First-principles data

## α-cristobalite SiO2(101) with 4.9 single silanols per nm², band of the Si-O stretch of OH bonded to Si (mixed with the motion of the slab's own bonds; 2 modes per cell) at the reacting site before the step O-HfI3* + H2S → O-HfI2(SH)* + HI (earlier: HfI4 binds at O-H and loses I as HI), 1.6 nm² cell
rev-vdW-DF2 results
remark: such values missed their lab check in r2SCAN+rVV10
intensity-weighted harmonic frequency ΣI_iω_i/ΣI_i: 947 1/cm

## subsurface B interstitial in RhAl(110) (Al/Rh termination), 1.3 B atoms/nm², most stable site up to 2.15 Å deep
rev-vdW-DF2 results
vertical position of B above the clean surface's outermost atoms: -0.78 Å
shortest B–Rh distance: 2.07 Å
shortest B–Al distance: 2.18 Å
q_Bader(B): -0.48 e

## N adsorbed as a single atom on Ir(111) carrying 1.9 C5H4CH3 fragments/nm², 1.61 nm² cell
r2SCAN+rVV10//rev-vdW-DF2 results
remark: the same calculation in rev-vdW-DF2 missed its lab check on clean surfaces
formation energy referenced to gas-phase NH₃ and H₂: 0.61 eV

## aqueous cleavage of the Si-H bond of SiH2(NH2)-H (a cluster model of hydrogen-rich nitride or polysilazane) by water, 3 further explicit waters, in pure water, associative path
LC-ωPBE-D3(BJ)/SMD//B3LYP-D4 results
remark: this method missed its lab check
Gibbs energy change ΔG for forming the prereaction complex from the separated reactants at 25 °C: 14.5 kJ/mol
Gibbs free energy of the first transition state (Si-O bond formation and 4 H transfers) relative to the separated reactants at 25 °C: 63.0 kJ/mol
free energy of the adduct intermediate relative to the isolated reactants at 25 °C: -13.1 kJ/mol
ΔG(TS2) vs. separated reactants (Si-H breaks, 2 H transfers, 25 °C): 86.7 kJ/mol
ΔG(separated reactants → product complex) at 25 °C: -89.5 kJ/mol

## gaseous InH2Br, name: bromodihydridoindium
binary-encounter-Bethe (BEB) theory on G0W0 levels//ωB97X-D3(BJ) results
remark: not checked against measurements
Maxwellian-averaged ionization rate coefficient at an electron temperature of 2 eV: 3.5e-16 m³/s
Maxwellian-averaged ionization rate coefficient at an electron temperature of 3 eV: 2.8e-15 m³/s
Maxwellian-averaged ionization rate coefficient at an electron temperature of 5 eV: 1.7e-14 m³/s
Maxwellian-averaged ionization rate coefficient at an electron temperature of 10 eV: 7.7e-14 m³/s

## dissociation of adsorbed cyclo[CH(SiH₂)CHCHCHCH] into cyclo[CH(SiH)CHCHCHCH]* and H* on Si/Ti-terminated Ti₅Si₃(0001)
harmonic transition-state theory on RPBE//rev-vdW-DF2 results
remark: the program warned about an electronic state; the barrier may be too low, as DFT didn't follow the whole path
log10(kf/s⁻¹) at 200 °C: 7.1
log10(kf/s⁻¹) at 300 °C: 8.2
log10(kf/s⁻¹) at 400 °C: 9.1
log10(k_rev/s⁻¹) at 300 °C, per site at unit coverages: 6.4

## sapphire (aluminum oxide), Zn–vacancy complex (Zn_Al–Vac_O), charge 0, spin 1/2, about C1 symmetry, nucleus: Al with 5 O at 1.83 to 1.95 Å, 3.09 Å from the atom with the most spin
PBEsol on HSE06 geometries results
remark: the isotropic part lacks core polarization
²⁷Al isotropic hyperfine coupling constant: 142 MHz
²⁷Al anisotropic hyperfine constant b (A∥ = a + 2b): 12.3 MHz

## W [Pm-3n], P trapped at a vacancy, the lowest of the inequivalent W sites, P next to 10 W
r2SCAN results
remark: not checked against measurements
vacancy trapping energy of interstitial phosphorus neglecting zero-point energy (positive when trapping is favorable): 6.71 eV
ZPE-corrected binding energy of interstitial phosphorus to the vacancy (positive for attraction): 6.76 eV

## the reaction Al(CH3)* → Al* + CH3* on Al-terminated Al3Ti(110) precovered with 10.7 C per nm², 1.4 nm² cell
optB88-vdW//rev-vdW-DF2 results
remark: the same calculation in rev-vdW-DF2 missed its lab check on clean surfaces' barriers; the surface itself rearranges; the layer rearranges into a lower form than its reference; the layer has a lower arrangement that the search missed; the saddle has no imaginary mode on a rigid slab; may include a further rebuilding of the surface
reverse activation barrier from the separately adsorbed products: 0.59 eV

## aluminum phosphide (AlP) [F4̄3m], mode I cleavage on (100), cut between atomic planes 1.37 Å apart, with Al outermost on one side and P on the other
HSE06 on r2SCAN geometries results
remark: not checked against measurements; may depend on the slab's thickness
relaxed cleavage energy (sum over both faces, 1×1 cell): 5.33 J/m2

## hydroxyl-covered m-HfO₂(001) bearing 7.6 bridging OH/nm², ordered monolayer of the silanetriol C18H40O3Si (O-H* + R-Si(OH)3 → O-Si(OH)2R* + H2O, R = octadecyl), 3.79 molecules per nm², 1 per cell
r2SCAN+rVV10 on rev-vdW-DF2 geometries results
remark: this kind of calculation missed its lab check; such changes were mostly too negative; the silanes aren't cross-linked
change in work function after coating, taken as the vacuum-level step with band bending neglected: -0.58 eV

## Ga₂O₃ (amorphous), Ga atom (neighbours O at 1.84, 1.88 and 1.98 Å; H at 1.61 and 1.78 Å; nearest metal Ga at 3.06 Å; 1.58 Å from the defect) at an O vacancy holding two H (charge 0; as two H on metals; the missing O was bonded to 3 Ga; nearest metals Ga at 1.6 Å, Ga at 2.0 Å, Ga at 2.1 Å, Ga at 3.0 Å and Ga at 3.6 Å)
HSE06 ΔSCF on r2SCAN geometries results
remark: not checked against measurements; a learned potential made the glass
gallium 2p core-level binding energy minus its mean value in the film without defects: -0.11 eV

## amorphous In-Ga oxide (In:Ga = 1:2), O atom (bonded to 2 In and 1 Ga; 2.94 Å from the defect) at an O vacancy holding two H (charge 0; as two H on metals; the missing O was bonded to 1 In and 2 Ga; nearest metals Ga at 2.0 Å, Ga at 2.2 Å, In at 2.3 Å, Ga at 2.8 Å and Ga at 3.5 Å)
HSE06 on r2SCAN geometries results
remark: such values missed their lab check; a learned potential made the glass
C_Q (e²qQ/h) of ¹⁷O: 4.48 MHz

## γ-polytype InSe (R3m) where P occupies 6.25% of the Se sites, dopant density 1.1 × 10²¹ cm⁻³, bulk layered crystal, periodic array of neutral dopants, site beside 3 In (in its layer's lower half, along z), at the undoped r2SCAN+rVV10 lattice, site symmetry 3m, no spin-orbit coupling
r2SCAN on r2SCAN+rVV10 geometries results
remark: not checked against measurements; another form is close in energy, and other methods may prefer it
Fermi level penetration into the valence band (rigid bands of the pure host, same hole density): 0.465 eV
rigid-band DOS at EF of the host at the same p-type carrier concentration: 4.1e+21 per eV per cm³

## Al grain-boundary diffusion in fcc Rh along the Σ5 (310)[001] symmetric tilt boundary
PBEsol results
remark: the same calculation in r2SCAN missed its lab check
relative energy of substitutional Al, referenced to the most stable Al state there: 0.00 eV
ΔE(Al_Rh–V_Rh) vs. the lowest-energy Al configuration there: 1.44 eV
E(Al interstitial or interstitialcy) − E(most stable Al state there): 0.63 eV

## Mo(110)-(2×1) with 0.5 ML of O in threefold hollow sites, C atom (bonded to 3 H and C; C-C 1.51 Å) of intact adsorbed Hf(NEtMe)4, coverage 0.55 per nm²
RPBE ΔSCF on r2SCAN+rVV10 geometries results
remark: its lab check passed, but had no case like this; at best metastable, as a reacted form is lower
C 1s BE (vs. EF, one-point calibration to experiment): 284.20 eV

## Zn in place of one Si atom 5.1 Å below the Si-terminated C49-TiSi2(021) surface, axes a < c < b
r2SCAN+rVV10 on rescaled rev-vdW-DF2 geometries results
remark: the same calculation in rev-vdW-DF2 missed its lab check on pure metals; the real surface would probably be partly covered by its own adatoms
Zn_Si defect formation energy with chemical potentials from solid Zn and solid Si: 0.48 eV

## Co-for-Al substitution at the CSL interface of NiAl(110) and WC-type TaN(0001) (Ta-terminated), one solute atom per 1.51 nm², matched at 13:20 surface cells, rotated by 16.1°, TaN strained by 1.5% and -0.6%
PBEsol results
remark: the same calculation in r2SCAN missed its lab check; an idealized interface, with no sites tried inside the TaN; the conductor would break within itself first
Δ(2γ_int) per solute atom in the Rice-Wang model, solute on the TaN fracture surface (negative = embrittling): 2.17 eV

## H-terminated Ge(111) (one H per surface Ge atom), etch step (*Ge)SiH2F + HF(g) → *GeH + SiH2F2(g) (HF breaking the last Si-Ge back bond), 1.25 nm² cell
transition-state theory on rev-vdW-DF2//r2SCAN+rVV10 results
remark: r2SCAN+rVV10 missed its lab check on barriers
log₁₀[r(1 Torr, 25 °C)/s⁻¹] for reaction from the gas phase (r per free site): -13.3
log₁₀[r(1 Torr, 250 °C)/s⁻¹] for reaction from the gas phase (r per free site): -6.6
log₁₀[r(1 Torr, 600 °C)/s⁻¹] for reaction from the gas phase (r per free site): -2.9
log10 of the rate constant in s⁻¹ for passage from the adsorbed state through the TS at 25 °C: -7.8
log10 of the rate constant in s⁻¹ for passage from the adsorbed state through the TS at 250 °C: 0.5

## P on C's site with added H near the interface of SiO2 on 4H-SiC(11-20), 2.1 Å into the 4H-SiC from interface 1
HSE06 results
remark: one site in one model; includes a wider rearrangement of the stack; this method missed its lab check
E(+2/0) − EV in terms of the 4H-SiC valence band edge: 1.01 eV

## cubic boron arsenide, As–vacancy complex (As_B–Vac_B), in its lowest form at each charge
HSE06 results
remark: not checked against measurements
(-/0) thermodynamic transition level above the valence band edge: 0.75 eV
pressure dependence of the (0/-1) level above EV, d(ET − EV)/dP: -3 meV/GPa
pressure coefficient of the (0/-1) transition level relative to the conduction band, as depth below the CBM: -4 meV/GPa

## reaction OH* → H* + O* on Ru/Si-terminated CsCl-type RuSi(110) precovered with 12.3 Si per nm², 0.97 nm² cell
r2SCAN+rVV10//rev-vdW-DF2 results
remark: not checked against measurements
reaction energy relative to isolated adsorbed species, without coadsorbate interactions: -1.42 eV

## fifth intermediate in the aqueous cleavage of the Si-O bond of SiF3-OSiH3 (a cluster model of SiO2) by NH2OH (by its O), 3 further explicit waters, etchant at 1 mol/L, associative path; at this point: adduct
ωB97M-V/SMD//B3LYP-D4 results
WBI of the Si–O bond to the leaving group: 0.39
IAO atomic charge at the Si centre: 1.94 e
IAO charge on the leaving O: -0.84 e

## exchange reaction SiCl(CH₂CH₃)(CH₃)₂(g) + Zn(C₂H₅)₂(g) → SiCl(CH₂CH₃)₂(CH₃)(g) + Zn(C₂H₅)(CH₃)(g)
CCSD(T)//ωB97X-D3(BJ) results
remark: not checked against measurements
298 K reaction enthalpy: -8.9 kJ/mol